1. orthorhombic Sc3ON2 in Immm, no. 71: DFT-r2SCAN net moment 0.00 μB per atom
2. trigonal Ti2HfC3 in P-3m1, no. 164: DFT-r2SCAN net moment 0.00 μB per atom
3. orthorhombic MoSmO3 in Pnma, no. 62: r²SCAN+U (remark: 4f moments left out) net moment 0.00 μB per atom
4. perovskite CuKF3 in I4/mcm, no. 140: DFT-r2SCAN net moment 0.00 μB per atom
5. monoclinic InPbBa2O6 in C2/m, no. 12: r²SCAN+rVV10 (remark: the magnetic order is undecided) net moment 0.10 μB per atom
6. Ga3AsP3H3 in Cmc21: HSEsol net moment 0.00 μB per atom
7. rhombohedral Bi6Ba5O18 in R-3, no. 148: DFT-r2SCAN net moment 0.00 μB per atom
8. orthorhombic Al3Mo in Immm, no. 71: DFT-r2SCAN net moment 0.00 μB per atom
9. tetragonal Ni3Sb in I4/mmm, no. 139: DFT-r2SCAN net moment 0.00 μB per atom
10. LiBO2 in C2/m: DFT-r2SCAN net moment 0.00 μB per atom
11. tetragonal BeH2 in I-42d, no. 122: DFT-HSE06 net moment 0.00 μB per atom
12. orthorhombic LiLu2O5B in Pbam, no. 55: DFT-HSE06 net moment 0.00 μB per atom
13. monoclinic Bi2O3 in C2/c, no. 15: r²SCANh net moment 0.00 μB per atom
14. rhombohedral RhCrBi2O6 in R3, no. 146: r²SCAN+U net moment 0.30 μB per atom
15. LuCuMgTe3 in R3m: DFT-r2SCAN net moment 0.00 μB per atom
16. ScAl3N4 in Amm2: DFT-r2SCAN net moment 0.00 μB per atom